Calculated properties

| Compound | Symmetry | System | Method | Result |
|---|---|---|---|---|
| MoS2 | - | two-dimensional (2D) nanosheet, lattice fixed to that of MoSe2 | Stillinger-Weber (force field) | lowest optical phonon at the zone centre (negative if imaginary) 260.6 cm⁻¹ |
| Sr2ScNbO6 | #38 | - | PBEsol | lowest optical phonon at the zone centre (negative if imaginary) 59.51 cm⁻¹; mean electronic relative permittivity 4.894; long-wavelength refractive index (mean over directions) 2.212 |
| HgZn3S4 | #115 | under biaxial strain of -2.4% in the (001) plane | Stillinger-Weber (force field) | lowest optical phonon at the zone centre (negative if imaginary) 55.19 cm⁻¹ |
| In3GaSe3S | - | two-dimensional (2D) nanosheet | PET-OMAD-S (machine-learned potential) | lowest optical phonon at the zone centre (negative if imaginary) 36.33 cm⁻¹ |
| MgCuO2 | P-6m2 | - | PBEsol | lowest optical phonon at the zone centre (negative if imaginary) 213.7 cm⁻¹ |
| AlB2-type YB2 | #191 | uniaxial strain ∥ [11-20]: -2% | PBEsol | lowest optical phonon at the zone centre (negative if imaginary) 355.5 cm⁻¹ |
| BC2As | #25 | under biaxial strain of +1% in the (100) plane | PET-MAD-S 1.6 (machine-learned potential) | lowest optical phonon at the zone centre (negative if imaginary) 358.6 cm⁻¹ |
| 4H-SiC | P63mc | -2% uniaxial strain along [11-20] | MACE-MPA-0 (machine-learned potential) | lowest optical phonon at the zone centre (negative if imaginary) 183.3 cm⁻¹ |
| hexagonal Gd2O3 | #164 | - | MACE-MPA-0 (machine-learned potential) | lowest optical phonon at the zone centre (negative if imaginary) 90.90 cm⁻¹ |
| Ga2PSb | #115 | under biaxial strain of +2% in the (001) plane | PBEsol | lowest optical phonon at the zone centre (negative if imaginary) 69.25 cm⁻¹ |
| wurtzite GaAs | - | - | PET-OMat-S (machine-learned potential) | lowest optical phonon at the zone centre (negative if imaginary) 53.35 cm⁻¹ |
| Ti2SiGe | #187 | under biaxial strain of -1.6% in the (0001) plane | PBEsol | lowest optical phonon at the zone centre (negative if imaginary) 174.4 cm⁻¹ |
| In2B2P3As | #6 | - | PET-OMat-S (machine-learned potential) | lowest optical phonon at the zone centre (negative if imaginary) 20.34 cm⁻¹ |
| HfZr2NbO8 | P-4m2 | - | PET-OMat-S (machine-learned potential) | lowest optical phonon at the zone centre (negative if imaginary) 14.51 cm⁻¹ |
| C11b NbSi2 | #139 | - | SevenNet-0 (machine-learned potential) | lowest optical phonon at the zone centre (negative if imaginary) 177.9 cm⁻¹ |
| GeSiO4 | #65 | - | r2SCAN | lowest optical phonon at the zone centre (negative if imaginary) 194.7 cm⁻¹; mean electronic relative permittivity 3.608; long-wavelength refractive index (mean over directions) 1.899 |
| NbMoIrAg | #25 | - | PET-OMat-S (machine-learned potential) | lowest optical phonon at the zone centre (negative if imaginary) 38.36 cm⁻¹ |
| fluorite-type CoSi2 | #225 | - | LDA | lowest optical phonon at the zone centre (negative if imaginary) 351.6 cm⁻¹ |
| ZnHgSeTe | #156 | - | Stillinger-Weber (force field) | lowest optical phonon at the zone centre (negative if imaginary) 56.52 cm⁻¹ |
| CdSnNAs | #160 | - | PET-OMAD-S (machine-learned potential) | lowest optical phonon at the zone centre (negative if imaginary) 41.58 cm⁻¹ |
| Ba2ZrPbO6 | #225 | under biaxial strain of +2% in the (111) plane | PBEsol | lowest optical phonon at the zone centre (negative if imaginary) -103.0 cm⁻¹; mean electronic relative permittivity 5.297; long-wavelength refractive index (mean over directions) 2.301; birefringence (extraordinary less ordinary index) -0.027 |
| Sn3Ge3N8 | #174 | - | PET-OMAD-S+D3(BJ) (machine-learned potential) | lowest optical phonon at the zone centre (negative if imaginary) -133.4 cm⁻¹ |
| rutile SnO2 | - | under biaxial strain of +1.5% in the (110) plane | LDA | lowest optical phonon at the zone centre (negative if imaginary) 67.01 cm⁻¹ |
| AuAgGa2 | #225 | - | MACE-MPA-0 (machine-learned potential) | lowest optical phonon at the zone centre (negative if imaginary) 55.10 cm⁻¹ |